Calculated properties

crystal & functional & metal–substrate distance [Å] \\
\hline
anatase-type TiO$_{2}$(001) with a Pt(001) overlayer & r²SCAN+rVV10 & 1.94 \\
Fe(110) on V-ended V3Si(001) (A15 structure) & r²SCAN+rVV10 & 1.17 \\
Ta$_{2}$O$_{5}$(100) with an Os(0001) overlayer & r²SCAN+rVV10 & 2.05 \\
Pd(111) on PtSi(011) (MnP structure) & r²SCAN+rVV10 & 1.68 \\
Li$_{2}$O(111) with an Ag(111) overlayer & r²SCAN+rVV10 & 2.60 \\
ThO$_{2}$(110) with a CuZn(110) overlayer & r²SCAN+rVV10 & 2.69 \\
HfC(110) with an Y(0001) overlayer & r²SCAN+rVV10 & 2.02 \\
baddeleyite-type ZrO$_{2}$(001) with a Cu(111) overlayer & r²SCAN+rVV10 & 1.72 \\
LiCl(110) with an Ir(001) overlayer & r²SCAN+rVV10 & 2.32 \\
Ti$_{2}$N(110) with a Ni(001) overlayer & r²SCAN+rVV10 & 1.25 \\
CdF$_{2}$(110) with a Pd(111) overlayer & r²SCAN+rVV10 & 2.37 \\
Mg$_{2}$SiO$_{4}$(100) with a Ru(0001) overlayer & r²SCAN+rVV10 & 2.28 \\
SrMoO$_{4}$(112) with an Au(111) overlayer & r²SCAN+rVV10 & 1.93 \\
Li$_{3}$PO$_{4}$(110) with an Ag(111) overlayer & r²SCAN+rVV10 & 2.52 \\
MgF$_{2}$(101) with a Be(0001) overlayer & r²SCAN+rVV10 & 2.35 \\
TaN-terminated Ta$_{2}$N($\bar{1}$2$\bar{1}$1) with a Pt(111) overlayer & r²SCAN+rVV10 & 2.17 \\
β-gallia-type Al$_{2}$O$_{3}$(100) with an Au(111) overlayer & r²SCAN+rVV10 & 2.98 \\
Ta(110) on Al2O3(100) (β-gallia structure) & r²SCAN+rVV10 & 2.43 \\
Sr(111) on VC(110) (rock salt structure) & r²SCAN+rVV10 & 2.11 \\
Al(111) on Pt2Si(101) (ThH2 structure) & r²SCAN+rVV10 & 1.76 \\
Cr(110) on Zr-ended SrZrO3(010) (orthorhombic perovskite structure) & r²SCAN+rVV10 & 1.57 \\
rutile-type GeO$_{2}$(100) with an Ir(001) overlayer & r²SCAN+rVV10 & 1.55 \\
B-terminated ZrB$_{2}$(0001) with a TiAl(101) overlayer & r²SCAN+rVV10 & 1.78 \\
ZrSiO$_{4}$(100) with a Fe(110) overlayer & r²SCAN+rVV10 & 1.77 \\